DFT results

With DFT (PBEsol), we obtain for monoclinic LuBrI₂ (space group P2₁/m, no. 11) (using the LaBrI₂ cell parameters) a calculated Eg^dir of 2.216 eV. Calculations on monoclinic Sn₂RbCsO₃ (space group C2, no. 5) with r2SCAN meta-GGA yield a calculated Eg^dir of 1.791 eV. With DFT (PBEsol), we obtain for Na2TaBiO6 (space group R3) (at 2 GPa) a calculated Eg^dir of 1.826 eV. Calculations on monoclinic AlBN₂ (space group Cm, no. 8) ((001) plane strained biaxially by +1.5%, remaining dimensions unchanged) with DSH yield a calculated Eg^dir of 5.465 eV.